vdW-DF3-opt2 predicts that BaAl2GaSi (I4mm, #107) has a D(E) averaged from about 0.2 eV below to about 0.2 eV above EF of 0.434 states/eV per atom. MACE-MPA-0 (machine-learned potential) gives GaGe2Sb (I-42d, #122) (at 4.5 GPa) a lowest optical phonon frequency at Γ (imaginary shown as negative) of 34.72 cm-1. PBEsol predicts that Sr2OIBr (Ima2, #46) has a mean high-frequency relative permittivity of 3.796 and a n_avg (long-wavelength limit, mean over directions) of 1.948. LDA predicts that HfZrHgIn (I4/mmm) (at 15 GPa) has a cell volume per atom of 18.1 Å³ per atom. r2SCAN gives TaV2 (I4/mmm, #139) a theoretical density of 10.51 g/cm³, a mean NN distance of 2.624 Å, a lattice constant a of 3.076 Å, a lattice parameter c of 9.444 Å and an average of the 14 shortest interatomic distances from the Ta site of 2.886 Å. MACE-MPA-0 (machine-learned potential) predicts that LaGaSe2 (P21, #4) has a cell volume per atom of 25.5 Å³ per atom. PBEsol gives Mo2IrRh (Pmm2) a D(E) averaged from about 0.2 eV below to about 0.2 eV above EF of 0.712 states/eV per atom, a mean carrier speed at the Fermi energy of 5.265 10⁵ m/s, an isotropic shear modulus μ (Hill approximation) of 171.0 GPa, a polycrystalline Young's modulus (Hill) of 435.0 GPa, an isotropically averaged Drude plasma energy of 6.793 eV and a product of resistivity and electron mean free path, averaged over directions of 6.689 10⁻¹⁶ Ω m². r2SCAN+rVV10 gives ZrSeTe (C2/m, #12) (+0.8% uniaxial strain along [100]) a longest Se–X distance (X = first-shell neighbor) of 2.689 Å and a mean ε_trans of -0.158 %.